At the r²SCAN+rVV10 level, the etch step PF3(g) → F (on 1 Ti) + PF2 (on 1 O and 1 Ti) (PF3 breaking its P-F bond) on adsorbate-free, TiO2-terminated (001) slab of tetragonal SrTiO3 (surface area of 1.21 nm² per cell) shows a F-P distance at the transition state (a bond that the reaction breaks) of 1.68 Å and a lower bound on the transition state's imaginary frequency of 81 cm-1.